Task: estimate the r2SCAN+rVV10 result for ZnSiSb2 (space group I-42d).
Answer: hole effective mass in the heaviest direction 0.28 mₑ, energy separation between the highest and second-highest valence bands at the VBM k-point 0.08 eV, minimum energy separation to the next conduction band for states near the CBM 0.00 eV, closest approach in energy of the top valence band to the next lower band around the VBM 0.00 eV, absolute CBM offset between spin channels 0.00 eV and energy separation between the VBM and the opposite-spin valence band edge 0.00 eV

Task: estimate the r2SCAN meta-GGA result for Sr₆Mg₂(CO₄)(BO₃)₄ (space group Fd3̄).
Answer: net spin moment 0.00 μB per atom

Task: estimate the r2SCAN meta-GGA result for Li₂HPO₄ (space group Pnma).
Answer: cell volume per atom 10.0 A^3/atom

Task: estimate the r2SCAN+rVV10 result for Cs₃Nb₂Cl₁₅ (space group P321).
Answer: volumetric mass density 2.76 g/cm³, formation energy ΔEcp relative to the most competing phases 65 meV per atom and E_coh 3.47 eV atom⁻¹

Task: estimate the phonons alone in r2SCAN, at 300 K result for CaRu2P2 (space group I4/mmm).
Answer: electronic mean free path ℓ at T = 300 K calculated with r²SCAN 9.9 nm

Q: What does r2SCAN+rVV10 give for Zn₂PoO₃Cl₂ (space group Pnma)?
A: The E_form is -1.33 eV atom⁻¹.

Task: estimate the DFT (PBEsol) result for L12 TiIr₃.
Answer: net spin moment 0.00 μB per atom

Q: What does a calculation of effective masses (r2SCAN on HSE06's structure, without spin-orbit coupling) give for Ba₂HfTiN₄ (space group P4mm)?
A: The r²SCAN mean hole effective mass mh* is 0.77 mₑ, the electron density-of-states effective mass is 1.10 mₑ, the electron effective mass in the lightest direction is 0.24 mₑ, the energy separation to the next conduction band at the CBM is 0.52 eV, the valence-band DOS effective mass is 3.76 mₑ and the smallest principal effective mass of holes is 0.52 mₑ.

Task: estimate the an optimally tuned hybrid with spin-orbit coupling result for CdSnTeO₆ (space group P312).
Answer: computed band gap 3.97 eV

Task: estimate the r2SCAN meta-GGA result for K₄BeP₂ (space group R3̄m).
Answer: E_form -0.52 eV atom⁻¹

Task: estimate the r2SCAN meta-GGA result for CaYRu₄Si₄ (space group P4/mmm).
Answer: net spin moment 0.00 μB per atom

Q: What does rev-vdW-DF2 give for GeBr5Cl (space group C2)?
A: The cell volume per atom is 34.8 A^3/atom.

Task: estimate the DFT (PBEsol) result for ZrCuSiP (space group P4/nmm).
Answer: bulk resistivity at room temperature 15.9 μΩ-cm

Q: What does r2SCAN meta-GGA give for Ba₃O₂(O₂) (space group I4/mmm)?
A: The electron density-of-states effective mass is 0.96 mₑ, the electron effective mass in the lightest direction is 0.44 mₑ, the electron effective mass in the heaviest direction is 7.26 mₑ, the energy separation to the next conduction band at the CBM is 1.17 eV, the valence-band DOS effective mass is 4.48 mₑ and the smallest principal effective mass of holes is 0.71 mₑ.

Task: estimate the r2SCAN+rVV10 result for ScCr₃Se₄S₂ (space group C2/m).
Answer: volumetric mass density 4.81 g/cm³ and E_coh 4.37 eV atom⁻¹

Q: What does PBEsol, quasi-harmonic to first order give for CdSnSb₂ (space group P4̄m2)?
A: The mean linear thermal expansivity at 300 K calculated with the PBEsol functional is 5.5 ppm/°C, the linear thermal expansivity α averaged from 300 K to 1000 K using the PBEsol functional is 5.9 ppm/°C, the PBEsol Grüneisen parameter γ at 300 K is 0.59 and the thermal pressure coefficient αK_T at 300 K (PBEsol) is 0.69 MPa/K.

Task: estimate the PBEsol, harmonic result for TbCo₂B₂ (space group I4/mmm).
Answer: highest phonon frequency calculated with PBEsol 629 1/cm, most negative phonon frequency (PBEsol, 0 if no imaginary modes) 0 1/cm and lowest Γ-point optical phonon frequency (PBEsol, negative if imaginary) 144 1/cm

Task: estimate the r2SCAN+rVV10 result for RbGeI₃ (space group R3c).
Answer: computed Kane energy EP of the lowest direct interband transition 2.97 eV and computed absorption onset relative to the band gap 0.14 eV

Task: estimate the the Bethe-Salpeter equation (on r2SCAN's bands) result for CeGeO4 (space group I41/a).
Answer: Eb^BSE (lowest singlet exciton) 0.684 eV, first bright exciton energy above S1 2 meV, total oscillator strength density of the lowest-lying bright exciton 0.09 per nm³, oscillator strength of the first bright exciton along its strongest polarization direction 0.3 per nm³ and energy of the lowest singlet exciton relative to the lowest triplet 38.8 meV

Task: estimate the r2SCAN meta-GGA result for TcSeS (space group F4̄3m) (remark: without LO-TO splitting).
Answer: ω_max(Γ) 472 1/cm

Q: What does r2SCAN+rVV10 give for BaMgH2F2 (space group Cmc21)?
A: The cell volume per atom is 13.4 A^3/atom.

Task: estimate the r2SCAN+rVV10 result for tellurantimony (Sb₂Te₃).
Answer: E_form -0.13 eV atom⁻¹
In the lab, it shows a formation enthalpy of -56.5 kJ/mol (rhombohedral, 298 K).

Q: What does r2SCAN meta-GGA give for Y₂OsSi₂ (space group C2/m)?
A: The volumetric mass density is 7.13 g/cm³, the formation energy ΔEcp relative to the most competing phases is -6 meV per atom, the E_coh is 6.00 eV atom⁻¹ and the N(EF) is 0.40 per eV per atom.

Q: What does r2SCAN+rVV10 give for Cs₂HgTiF₆ (space group Fm3̄m)?
A: The net spin moment is 0.00 μB per atom.